Within DFT (PBEsol), Y4Ag3Zn (P4/mmm, no. 123) (-1% (001) biaxial strain) is found to have a V/N of 22.5 Å³/atom.
Sr2Ca3Ir2 (C2/m, no. 12) was studied in hybrid DFT (HSE06), where its V/N equals 29.7 Å³/atom.
Within hybrid DFT (HSE06), L12 Ni3Fe (Pm-3m) (+3% biaxial strain in the (111) plane) is found to have a calculated energy band gap of 0.00 eV.
Within rev-vdW-DF2, Pd4Te3SeI8 (Cm, no. 8) is found to have a V/N of 30.1 Å³/atom.